Computed values

- F6 Hg1 K1 Na2 (R3): r2SCAN E$_f$ -2.28 eV/atom
- Cs1 Np1 Se3 Zn1 (Cmcm): r²SCAN+rVV10 minimum Zn–Se interatomic distance 2.43 Å, minimum Np–Se interatomic distance 2.93 Å, minimum Cs–Se interatomic distance 3.61 Å
- rubidium aluminate (RbAlO$_2$) (Fd$\bar{3}$m): r²SCAN+SOC energy separation of the spin-split valence bands 0.00 meV, spin-splitting parameter α of the valence band 0.00 eV Å, spin-orbit-induced spin splitting in the conduction band 0.00 meV, k-linear conduction-band spin-splitting coefficient 0.00 eV Å
- Ba2Ni5Sn4 (C2/m): r2SCAN ε″ (interband, 0.5 eV) 53, ε″ (interband, 0.75 eV) 30, ε″ (interband, 1 eV) 23, ε″ (interband, 1.25 eV) 21, ε″ (interband, 1.5 eV) 16, ε″ (interband, 2 eV) 11